DFT results

Sn3Ge2S10 (P-3m1); rVV10 (remark: without LO-TO splitting); highest Γ-point phonon frequency 348 cm^-1